reduced-density amorphous InGaZnO₄ (ρ = 5.53 g cm⁻³), In atom (with a share of the trapped electrons; neighbours O at 2.15, 2.15, 2.27 and 2.45 Å; nearest metal In at 2.97 Å; 3.25 Å from the defect) at interstitial H (charge -1; as a hydroxyl; nearest metals Ga at 2.4 Å, In at 2.6 Å, In at 2.7 Å, Ga at 2.7 Å and Ga at 2.9 Å); LAK ΔSCF on r2SCAN geometries (remark: not checked against measurements; a learned potential made the glass; metals trap two of the electrons, and in HSE06 such forms are almost never as stable as charge +1; without the cell's charged background, about 0.2 eV higher per unit of positive charge); EB(In 3d) − ⟨EB(In 3d, defect-free film)⟩ -0.58 eV